Si(111) covered by 1 ML Cl (one per top Si atom), etch step (*Si)3SiCl + Cl(g) → (*Si)2SiCl2 + *Si• (Cl• breaking the Si-Si back bond), 1.15 nm² surface cell by HSE06-D3(BJ)//r2SCAN+rVV10 (remark: this method missed its lab check on barriers; its electronic state is in doubt; semilocal DFT tends to lower or remove radicals' barriers; the etchant has already bound at the start; the saddle covers only part of the step; the saddle may be that of another motion) -> reverse reaction barrier 0.35 eV
amorphous SiO2 with 4.1 × 10¹⁴ Si-CH3 groups/cm², etch step (*O)3Si(CH3) + HF(g) + NH3(g) → (*O)3SiF + CH4(g) + NH3(g) (HF replacing CH3, with NH3 as the proton's relay), Si site with initial Si-O bond lengths of 1.61, 1.64 and 1.66 Å and Si-C of 1.84 Å, cleavage of the 1.84 Å bond, 1.45 nm² surface cell by r2SCAN+rVV10 (remark: this method missed its lab check on barriers; a higher saddle may lie on the way; may include the release of crowding strain; one patch of a glass that a learned potential made; one site of one small amorphous model; the saddle covers only a later part of the step; the saddle covers only part of the step) -> reverse activation energy relative to the adsorbed products 2.51 eV